{"formula": "InBi2SbTe4Se2", "sg": "Cm", "xc": "PBE+D3(BJ)", "energy of mixing from Bi2InSbTe6 and Bi2InSbSe6 in the Cm structure [meV/atom]": 7.603}